| formula | space group | case | method | remark | result |
|---|---|---|---|---|---|
| amorphous InGaZnO4 of low density (4.75 g/cm³) | - | H atom (of a hydroxyl; nearest O at 0.972 and 2.32 Å; its O has Zn at 1.91 Å (which has 3 O), Ga at 1.95 Å (4 O)) at interstitial H (charge +1; as a hydroxyl; nearest metals Zn at 2.4 Å, Ga at 2.5 Å, Zn at 2.7 Å, Zn at 3.3 Å and Zn at 3.3 Å) | r²SCAN | such values missed their lab check, which had only other elements; a learned potential made the glass; includes a lasting rearrangement of the glass | ²H QCC (C_Q) 0.279 MHz; quadrupolar asymmetry 0.07 |
| reaction Ni(acac)2(g) + 2 Al(CH3)3(g) → Ni(s) + 2 Al(acac)(CH3)2(g) + C2H2(g) + 2 H2(g) | - | acac: acetylacetonate | rev-vdW-DF2 | this method missed its lab check, putting depositions too far uphill | electronic contribution to the reaction energy -1.31 eV; ΔG at 200 °C with each gas at 1 bar -2.65 eV; ΔG at 300 °C with each gas at 1 bar -2.85 eV; ΔG at 400 °C with each gas at 1 bar -3.06 eV |
| ferroelectric o-phase (Pca21) Hf0.5Zr0.5O2 (001) layer between two grounded Mo (110) contacts | - | 8 cation planes thick, ordered alloy, bcc Mo strained to fit the film, abrupt single-domain model, polarization counted from cubic fluorite, with Nb in place of all the outermost cations and 1/2 O added for each outermost cation at its top interface, polarized away from the top interface, planes counted from the interface that the polarization points away from | r²SCAN+rVV10 | not checked against measurements | average Bader charge of the cations in cation plane 7 2.66 e; average Bader charge of the cations in cation plane 8 2.28 e |
| gas-phase EI fragmentation pathway NbI3 + e⁻ → NbI2 + I⁺ + 2e⁻ | - | - | r²SCAN-D4//ωB97X-D3(BJ) | not checked against measurements; includes a large, rough spin-orbit shift | thermochemical reaction threshold ΔE(0 K) 13.40 eV |
| adsorbed CH3 on Al-terminated Al3Ta(110) | - | - | rev-vdW-DF2 | - | ΔE_ZPE upon adsorption 0.13 eV; net Bader charge of the adsorbate -0.73 e; ΔΦ_ads at an area of 1.4 nm² per adsorbate 0.20 eV; maximum harmonic vibrational wavenumber of the adsorbate 3001 1/cm |
| amorphous Ga-Zn oxide (Ga:Zn = 2:1) | - | Ga atom (neighbours O at 1.81, 1.84 and 1.92 Å; H at 1.57 Å; nearest metal Zn at 2.94 Å; 1.57 Å from the defect) at an O vacancy holding one H (charge -1; as H on metal; the missing O was bonded to 2 Ga and 1 Zn; nearest metals Ga at 1.4 Å, Zn at 1.5 Å, Ga at 2.1 Å, Zn at 3.1 Å and Ga at 3.3 Å) | HSE06 on r²SCAN geometries | such values missed their lab check; a learned potential made the glass; metals trap two of the electrons, and in HSE06 such forms are almost never as stable as charge +1 | quadrupole interaction constant C_Q of the ⁷¹Ga nucleus -23.5 MHz; quadrupolar asymmetry 0.68 |
| Cu | Fm-3m | [011] step on the (100) surface, unreconstructed, monatomic step, from vicinal (5 -1 1), terrace width 6.3 Å | LDA on rescaled PBEsol geometries | the same calculation in r2SCAN+rVV10 missed its lab check | energy to form one repeat length of step edge 184 meV; step energy per unit length 73.6 meV/Å |
| the reaction W(OH)F4* → WOF4* + H* on W(110) | - | - | r²SCAN+rVV10//rev-vdW-DF2 | the same calculation in rev-vdW-DF2 missed its lab check | forward barrier Ea,fwd, referenced to the adsorbed reactant 0.72 eV |
| Al3Li | Pm-3m | lithium self-interstitial | r²SCAN | not checked against measurements | ΔVm 1.7 Å^3; harmonic transition state theory (hTST) attempt frequency 18 THz; imaginary mode frequency at the transition state (absolute value) 3.5 THz |
| gaseous [BaMe2]2 | - | - | PBE0-D3(BJ) | - | shortest Ba-C distance, centre to ligand 2.756 Å; r_max(Ba–C), central atom to ligand 2.851 Å; intrinsic atomic orbital (IAO) charge of the central Ba atom 1.84 e; central-atom Ba charge from Bader charge analysis 1.39 e; M–M distance, where M is the central atom 3.087 Å |
| monoclinic HfO2 | P21/c | Ru on Hf's site, charge 0, spin 1, about C1 symmetry, nucleus: Ru with 6 O at 1.92 to 2.19 Å, part of the defect and with the most spin | DD-PBE0 on HSE06 geometries | transition-metal guests' couplings missed their lab check; the orbital term is left out, and may be large | ¹⁰¹Ru Fermi-contact hyperfine parameter 73.6 MHz; dipolar hyperfine coupling T of ruthenium-101 (A∥ = a_iso + 2T) 19.6 MHz |
| near-interface W_In in an a-HfO2/a-In3GaZn2O8 stack | - | 3.0 Å into the a-In3GaZn2O8 from interface 1 | HISS | one site in one model; shallow levels aren't counted | stable charge state at the a-In3GaZn2O8 VBM 3 e; q at EF = E_CBM of amorphous In3GaZn2O8 2 e |
| a-InZnO (In:Zn = 1:3) | - | Zn atom (bonded to 4 O; 3.29 Å from the defect) at an O vacancy (charge +2; the missing O was bonded to 4 Zn; nearest metals Zn at 2.4 Å, Zn at 2.5 Å, Zn at 2.6 Å, Zn at 2.6 Å and Zn at 3.3 Å) | r²SCAN | such values missed their lab check; a learned potential made the glass; includes a lasting rearrangement of the glass | electric quadrupole interaction constant C_Q(⁶⁷Zn) 17.8 MHz; quadrupolar asymmetry 0.31 |
| VSi2 | P6222 | vacancies created by randomly removing V atoms, V-site fraction 37%, overall site fraction 12.2/100 | PBEsol | - | g(EF), electronic density of states per atom at the Fermi level 0.45 states/(eV atom) |
| zinc blende InAs | F-43m | tin on the indium site, q = +1, n_def = 1 × 10²⁰ cm⁻³, no scattering by free carriers | PBEsol (partly with r²SCAN force constants) + T-matrix and Boltzmann transport | the same calculation in r2SCAN missed its lab check on dopants that give free carriers; the defect's scattering is probably a little low; the host's gap nearly or wholly closes in this functional | phonon heat conductivity at a temperature of 200 K 30.7 W/mK; phonon heat conductivity at a temperature of 400 K 13.2 W/mK; phonon heat conductivity at a temperature of 600 K 7.92 W/mK |
| gas-phase dissociation Si(allyl)Me3 → SiMe3 + allyl | - | - | CCSD(T)//ωB97X-D3(BJ) | not checked against measurements | bond cleavage energy at 0 K 3.31 eV |
| clean Si(100)-p(2×2) with buckled dimers | - | reaction MgCp2 → Mg(C5H5)* + C5H5* (dissociative adsorption), surface cell area 1.18 nm² | HSE06-D3(BJ)//r²SCAN+rVV10 | r2SCAN+rVV10 missed its lab check on barriers | barrier height with respect to an intermediate 0.59 eV; TS energy vs. separated reactants -1.36 eV; reverse barrier relative to an intermediate state 0.68 eV |
| an adlayer of PhEt on Mo(321) | - | 1.11 nm² cell, PhEt: ethylbenzene | r²SCAN+rVV10//rev-vdW-DF2 | not checked against measurements | average adsorption energy per adsorbate at a coverage of 0.9 nm⁻² (negative if bound) -2.95 eV; average adsorption energy per adsorbate at a coverage of 1.8 nm⁻² (negative if bound) -2.92 eV; average adsorption energy per adsorbate at a coverage of 2.7 nm⁻² (negative if bound) -2.21 eV; average adsorption energy per adsorbate at a coverage of 3.6 nm⁻² (negative if bound) -1.69 eV |
| gas-phase dissociative electron attachment e⁻ + MeNH2 → CH3⁻ + NH2 | - | parent molecule: methylamine | CCSD(T)//ωB97X-D3(BJ) | not checked against measurements | thermochemical reaction threshold ΔE(0 K) 3.47 eV |
| shorted MIM capacitor with a monoclinic (P21/c) ZrO2(001) dielectric and Ru(0001) electrodes | - | 8 cation planes thick, clamped to the polar phase's lattice, twofold axis a along the polar phase's long axis, hcp Ru strained to fit the film, abrupt single-domain model, at the wider of its two interfaces | r²SCAN+rVV10 | not checked against measurements; the electrode is strained by up to 5.5% | vertical distance between the outermost film cations and the electrode's surface plane 2.80 Å; intralayer buckling of the electrode's 1st layer 0.25 Å; area-normalized Bader charge of the adjacent half-electrode 0.57 e/nm²; avg. Bader charge, outermost film O -1.23 e; maximum O–cation rumpling at the film's termination (positive for O outward) 1.08 Å |
| borophosphosilicate glass with three B and two P to 14 Si (modelled as Si28B6P4O75) | - | reaction Si-O + H2 → Si-H + H-O of one molecule with one Si-O bond, at one 1.6 Å bond picked for a low transition state, with the attacked Si bonded to 4 O, and the leaving O to 2 Si at an angle of 149° to the bond, at the transition state | r²SCAN+rVV10 | the glass is a bond-switching model; other bonds change too; a higher saddle may lie on the way | Bader charge on Si at the site of attack 3.18 e; Bader charge q(O) of the leaving atom -1.62 e; partial charge (Bader) on the attacking H of the molecule -0.67 e; Bader charge of the transferred hydrogen 0.70 e |
| polar orthorhombic (Pca21) ZrO2 with Sr on 3.12% of the cation sites and compensating vacancies on 1.56% of the O sites | - | clamped to the polar phase's (111) plane at -1% biaxial strain, in its own lowest orientation, one quasi-random Zr31SrO63 cell | r²SCAN+rVV10 | not checked against measurements | pseudocubic short-axis length 5.048 Å; median of the three pseudocubic lattice parameters 5.088 Å; maximum pseudocubic lattice parameter 5.259 Å |
| O2 on S's site in free-standing monolayer 1T-ZrS2 | - | - | HSE06 | the defect holds the carrier little better than the perfect sheet does; the same atoms are lower as another defect; such values missed their lab check | charge-state transition level (+2/0) referenced to the VBM 0.11 eV; charge-state transition level (+2/0) under the CBM 1.94 eV; ε(+2/0) vs. vacuum -7.00 eV |
| gas-phase reaction Zn(OiPr)2 → Zn(OH)(OiPr) + propene | - | - | PBE0-D3(BJ) | not checked against measurements | one-step activation enthalpy at 298 K 245.7 kJ mol⁻¹; molar entropy of activation for one step at 298 K and 1 bar 14 J/(mol K) |
| a-InGaO (In:Ga = 1:1) | - | In atom (neighbours O at 2.07, 2.13, 2.13 and 2.18 Å; nearest metal Ga at 2.95 Å; 1.92 Å from the defect) at an O vacancy (charge +1; the missing O was bonded to 2 In and 1 Ga; nearest metals Ga at 1.7 Å, In at 1.9 Å, In at 2.7 Å, Ga at 3.1 Å and Ga at 3.2 Å) | r²SCAN | a learned potential made the glass; this form is never the stable one in HSE06 | s-orbital spin population in the atom's PAW sphere 0.044 electrons; α minus β p-electron population in the atom's PAW sphere 0.047 electrons; d-orbital spin population in the atom's PAW sphere 0.014 electrons |
| TiF4 on clean Co(0001) | - | undissociated, 1.19 molecules/nm² | r²SCAN+rVV10 | this method missed its lab check | E_ads (negative for stable adsorption) -0.75 eV |
| polar orthorhombic ZrO2 (space group 29) with cation-site La at 12.5% and compensating O vacancies on 3.12% of the O sublattice | - | zero stress, one Zr28La4O62 special quasirandom structure (SQS) | r²SCAN+rVV10 | the polar phase is strongly distorted | mean Bader net atomic charge on lanthanum 2.15 e; mean Bader net atomic charge on zirconium 2.68 e; mean Bader net atomic charge on oxygen -1.35 e |
| single selenium atom on an unsupported h-BN monolayer missing one nitrogen atom | - | the relaxed defect's two sides differ, and one is called the upper | HSE06-D3(BJ) on r²SCAN+rVV10 geometries | r2SCAN+rVV10 missed the one such barrier measured; partly strain, at r2SCAN+rVV10's lattice constant | ETS for permeation (relative to the free atom) -1.77 eV; energy relative to an adatom on the pristine sheet (at the transition state for passing through) -1.29 eV |
| reaction CN* → C* + N* on Si-terminated CoSi2(111) precovered with 16.1 Si per nm² | - | 1.12 nm² surface supercell | RPBE//rev-vdW-DF2 | not checked against measurements; the surface itself rearranges; the products may have a lower form, or attract | surface reaction energy ΔE, each adsorbate in its own cell 1.96 eV |
| two-atom system of uncharged Cu and Rh in free space | - | ΔE = E_pair − ΣE_atom, lowest electronic state identified | scalar-relativistic ωB97M-V | not checked against measurements | potential energy of interaction with the atoms 2.2 Å apart -1.866 eV |
| aqueous cleavage of the Si-N bond of Si(NH2)2F-NHSiH3 (a cluster model of silicon nitride) by acetic acid | - | explicit solvation by 3 further H2O, 1 mol dm⁻³ etchant, by an associative mechanism | LC-ωPBE-D3(BJ)/SMD//B3LYP-D4 | this method missed its lab check | G_rel (TS4, Si-O formation, 25 °C, zero at separated reactants) -14.5 kJ mol⁻¹; ΔG of adduct intermediate IM4 with respect to the separate reactants at 25 °C -47.4 kJ mol⁻¹; G(fifth intermediate, adduct) − G(separated reactants) at 25 °C -14.6 kJ mol⁻¹; Gibbs energy of the sixth transition state relative to the separated reactants (H transfer, 25 °C) -10.9 kJ/mol; Gibbs free energy of intermediate 6 (adduct) relative to the separated reactants at 25 °C -15.0 kJ mol⁻¹; Gibbs energy of the seventh transition state relative to the separated reactants (Si-N breaks, 25 °C) 5.1 kJ/mol |
| adsorbate-free Pt(111) | - | one impact of a neutral 14.3 eV Xe atom, 45° off-normal incidence, aimed along a line 1.61 Å from one top-layer Pt atom and 0.84 Å from another, substrate temperature 0 K, depths relative to the highest substrate atom, negative above it | r²SCAN molecular dynamics | one trajectory, not a mean | kinetic energy (KE) of the substrate atoms at a simulation time of 323.4 fs 2.21 eV |